Simulation summary

According to PBE0-D3(BJ), the gas-phase reaction SiF3(OMe) → SiF3 + OMe (remark: not checked against measurements) has a bond dissociation enthalpy at 298 K of 492.4 kJ/mol and a reaction entropy at 298 K and 1 bar of 165 J/(mol K).
According to HSE06 ΔSCF on r2SCAN+rVV10 geometries, an I atom (bonded to 2 Zr of the surface) of reacted SiH2I2 (split into SiH2 (on O and Zr), I (on Zr) and I (with no bond to the surface)) on hydroxyl-covered monoclinic ZrO2(-111) with a bridging OH density of 4.5 × 10¹⁴ cm⁻² (coverage 0.75 × 10¹⁴ cm⁻²) (remark: its lab check passed, but had no case like this; other products may be lower) has a core-level I 3d5/2 binding energy (from the vacuum level of the adsorbate-free surface, calibrated to one measured line) of 623.51 eV.
At the rev-vdW-DF2//r2SCAN+rVV10 level, the etch step (*Ge)GeCl3 → *GeCl + GeCl2(g) (GeCl2 leaving; once the site has reacted with 2 Cl2) on Si0.5Ge0.5(100)-2×1 capped with one Cl per dimer atom (Ge site, starting bond distances to Cl/Cl/Cl/Ge = 2.17/2.17/2.18/2.57 Å, 1.22 nm² cell) (remark: not checked against measurements; includes the strain of a crowded layer; one random arrangement of the alloy) shows a reaction energy (to the adsorbed products, before desorption) of -0.48 eV.
At the r2SCAN + Landauer transport level, the 50° (-3 0 1)/(-5 -1 8) asymmetric grain boundary in C11b WSi2 (remark: this method missed its lab check on pure metals' clean boundaries; a lower structure may exist; sensitive to the cell, as the crystal has few channels) shows a specific resistance of 61.1 fΩ m², a mean electron reflection probability (incident from the (-3 0 1) grain) of 89.1 %, a mean electron reflection probability (incident from the (-5 -1 8) grain) of 90.4 % and a Landauer conductance per area of 0.01469 ×10¹⁵ S/m².
At the DD-PBE0 on HSE06 geometries level, Al(Hf) in monoclinic hafnium(IV) oxide (charge 0, spin 1/2, about C1 symmetry, nucleus: O with 1 Al at 1.93 Å and 2 Hf at 2.02 to 2.04 Å, 2.66 Å from the atom with the most spin) (remark: a lower, rearranged state exists) shows an isotropic ¹⁷O hyperfine coupling a of -2.28 MHz, an axial ¹⁷O hyperfine coupling b (A∥ = a + 2b) of -4.32 MHz, a quadrupole coupling eQVzz/h of ¹⁷O of -0.62 MHz and a net spin on the atom (in its Voronoi cell) of 0.022 electrons.
According to RPBE, the Σ5 (310)[001] symmetric tilt coincidence-site-lattice boundary in CsCl-type IrAl with Cu occupying the Ir site (one impurity atom per 0.85 nm²) (remark: not checked against measurements) has a Rice-Wang change in the work of separation per solute atom (negative if embrittling) (solute at its most stable site on either fracture surface) of -0.21 eV.
According to r2SCAN, interstitial H in amorphous Ga2O3 (charge +1, as a hydroxyl whose O is bonded to Ga at 1.84 Å, Ga at 1.87 Å, with the next O 1.57 Å from H) (remark: a learned potential made the glass; this method's wavenumbers just missed their lab check) has a harmonic O-H stretch wavenumber of 2911 cm-1, a O-H bond length of 1.006 Å and a Bader charge of H of 0.65 e.
According to r2SCAN+rVV10, a near-interface Si dangling bond backed by three O, SiO2 on Si0.5Ge0.5(001) strained to Si (3.6 Å into the amorphous SiO2 from interface 2, total charge 0, reaction: Si• + H2O → Si-OH + H) (remark: one path at one site in one model; an end point may not be fully relaxed; the path dips below its start; not checked against measurements) has a forward barrier of 0.42 eV and a reaction energy (final less initial state) of -0.34 eV.
According to r2SCAN+rVV10, α-PbO2-type TiO2 with 1 Al for Ti and 1 Sb for Ti in 8 formula units (lowest arrangement found, stress-free, space group C2) (remark: not checked against measurements; the α-PbO2-type cell's phonons weren't tested) has a mean bond length of Al of 1.919 Å, an effective coordination number of Al of 5.8, a mean bond length of Ti of 1.945 Å, an effective coordination number of Ti of 5.7, a mean bond length of Sb of 1.981 Å and an effective coordination number of Sb of 6.
At the r2SCAN+rVV10//rev-vdW-DF2 level, CH3C(O)NCH on Ni(111) (remark: the same calculation in rev-vdW-DF2 missed its lab check) shows a formation energy (against CH4(g), NH3(g), H2O(g) and H2(g)) of 3.64 eV.
At the DD-r2SCAN level, P(O) in InGaZnO4 (indium gallium zinc oxide) (P2/m, No. 10) (ordered cation arrangement, at the O site with 3 In and 1 Zn nearest neighbours, mean distance 2.12 Å, net magnetization 0 μB in charge state +7 and 1 μB in charge state +6, metastable structure in charge state +7) (remark: it has rearranged away from the named sites; one charge is never the lowest (negative U); an unsure charge correction; one vibration describes it poorly; such values missed their lab check) shows a Huang Rhys factor (charge +7, from the geometry of charge +6) of 120, an effective phonon energy (charge +7, along the +7/+6 configuration coordinate) of 11 meV and an effective phonon energy (charge +6, along the +7/+6 configuration coordinate) of 15 meV.
At the DD-PBE0 on HSE06 geometries level, C(O) in zincite (zinc monoxide) (charge +1, spin 3/2, about C3v symmetry, nucleus: Zn with 3 O at 1.93 Å and 1 C at 2.17 Å, 2.17 Å from the atom with the most spin) (remark: this charge is never the stable one) shows a quadrupole coupling eQVzz/h of ⁶⁷Zn of 36.0 MHz and a net spin on the atom (in its Voronoi cell) of 0.104 electrons.
At the rev-vdW-DF2 level, atomic Mo adsorbed on Mo/N-terminated β-Mo2N(001) (remark: this method missed its lab check) shows a formation energy (against Mo(s)) of 2.04 eV.
At the RPBE on r2SCAN+rVV10 geometries level, a single Co adatom on suspended graphene with one C vacancy, biaxially stretched by 6% (remark: the same calculation in r2SCAN+rVV10 missed its lab check) shows a binding energy (at its deepest site, against the free atom, positive if bound) of 7.66 eV, an energy relative to the free atom (at the transition state for passing through) of -6.50 eV, an energy relative to an adatom on the pristine sheet (at its deepest site) of -6.61 eV and an energy relative to an adatom on the pristine sheet (at the transition state for passing through) of -5.44 eV.
According to CCSD(T)//ωB97X-D3(BJ), the gas-phase dissociation Si(NMe2)(OMe)2 → Si(OMe)2 + NMe2 (remark: not checked against measurements) has a bond dissociation energy at 0 K of 1.96 eV.
According to harmonic transition-state theory on r2SCAN+rVV10//rev-vdW-DF2, CHCHCHCHCH* → CHCHCHCHC* + H* on Ir(111) (remark: the same calculation in rev-vdW-DF2 missed its lab check on barriers) has a log10 of the forward rate constant in s⁻¹ (200 °C) of 11.6, a log10 of the forward rate constant in s⁻¹ (300 °C) of 11.9, a log10 of the forward rate constant in s⁻¹ (400 °C) of 12.1 and a log10 of the backward rate constant in s⁻¹ (300 °C, per site at unit coverages) of 7.4.